compound & symmetry & system & functional & remark & principal ⁶⁷Zn hyperfine value (smallest in size) [MHz] & principal ⁶⁷Zn hyperfine value (middle in size) [MHz] & principal ⁶⁷Zn hyperfine value (largest in size) [MHz] \\
\hline
zincite (zinc oxide) & - & Na(Zn)–Na(Zn) complex, charge -1, spin 1/2, about Cs symmetry, nucleus: Zn with 4 O at 1.93 to 2.00 Å, 4.59 Å from the atom with the most spin, mean of 2 alike & DFT-HSE06 & the isotropic part lacks core polarization & -0.92 & -1.35 & -1.48 \\
monoclinic IGZO & #10 & W(Ga), Ga and Zn ordered in rows, charge +2, spin 1/2, about Cs symmetry, nucleus: Zn with 4 O at 1.92 to 2.06 Å, 3.3 Å from the atom with the most spin, mean of 2 alike & DFT-HSE06 & sensitive to the k-mesh; the isotropic part lacks core polarization & 1.15 & 1.23 & 1.53 \\